{"compound": "a free-standing (011) film of 8 cation layers cut from polar orthorhombic (Pca21) HfO2", "system": "polar axis c, with 1 × (NH2⁻ added on the positive face and H⁺ added on the negative face) per 37 Å² cell", "method": "HSE06 on r2SCAN+rVV10 geometries", "remark": "not checked against measurements; the bare film is only metastable", "adsorption energy ΔE_ads of NH3 on the bare slab, normalized per pair of surface charges added (negative if stabilizing) [eV]": -2.133}
{"compound": "a free-standing (111) film of 10 cation layers cut from polar orthorhombic (Pca21) ZrO2", "system": "polar axis c, with 1 × (F⁻ added on the positive face and O replaced by F on the negative face) per 46 Å² cell", "method": "r2SCAN+rVV10", "remark": "not checked against measurements; the bare film is only metastable", "surface charge-pair formation energy E_f with respect to the clean film (per pair, HF in, H2O out, favorable if negative) [eV]": -4.264, "change in ionization potential relative to the bare film (from the bulk VBM, averaged over both surfaces) [eV]": -0.15}
{"compound": "unsupported 6-cation-layer (001) slab cleaved from ferroelectric o-Hf0.5Zr0.5O2 (Pca21)", "system": "polar axis c, Hf and Zr in alternate planes, with 1 × (OH⁻ added on the positive face and H⁺ added on the negative face) per 26 Å² cell", "method": "PBEsol on r2SCAN+rVV10 geometries", "remark": "not checked against measurements; rough, as the bare film leaves this phase", "adsorption energy ΔE_ads of H2O on the bare slab, normalized per pair of surface charges added (negative if stabilizing) [eV]": -0.729}